Formula & Space group & System & Functional & Remark & Result \\
\hline
WSe$_{2}$ & - & struck W lattice atom, 2H stacking, CN = 6 (Se), 150-atom cell, 0 K, cell parameters from r2SCAN+rVV10, launched about 3° from a bond line but away from the bonded atom, 42° off the nearest bond, 47° to c, miss distance 1.4 Å from the Se atom 3.9 Å in front, one MD trajectory, 24.8 eV PKA & r2SCAN molecular dynamics & - & elapsed time t at peak PE 114.3 fs; PKA displacement at the potential energy maximum 2.80 Å; Se–Se distance of closest approach in the simulation cell 2.52 Å; Se–W distance of closest approach in the simulation cell 2.03 Å; W–W distance of closest approach in the simulation cell 2.43 Å \\
GaN & P63mc & recoiling Ga atom, wurtzite structure, bonded to 4 N, 192-atom cell at 0 K, kicked along [-0.7 1 -0.3 0.12], 50° from pointing at a bonded neighbour, on a line that passes 0.8 Å from the Ga atom 3.1 Å ahead, one trajectory after a recoil of 35.7 eV & r2SCAN molecular dynamics & - & elapsed time t at peak PE 110.1 fs; PKA displacement at the potential energy maximum 3.52 Å; Ga–Ga distance of closest approach in the simulation cell 1.66 Å; Ga–N distance of closest approach in the simulation cell 1.54 Å; N–N distance of closest approach in the simulation cell 2.25 Å \\
WS$_{2}$ & - & struck S lattice atom, 2H polytype, coordinated by 3 W, 150-atom supercell, T = 0 K, r2SCAN+rVV10 lattice parameters, recoil direction about 3° from [10$\bar{1}$0] and 65° from the direction to a bonded neighbor, impact parameter 1.4 Å with the W atom 3.7 Å ahead, single trajectory at a recoil energy of 24.8 eV & r2SCAN molecular dynamics & may be off, as a trajectory didn't conserve energy well & elapsed time t at peak PE 80.9 fs; PKA displacement at the potential energy maximum 5.13 Å; S–S distance of closest approach in the simulation cell 1.73 Å; S–W distance of closest approach in the simulation cell 1.97 Å; W–W distance of closest approach in the simulation cell 2.71 Å \\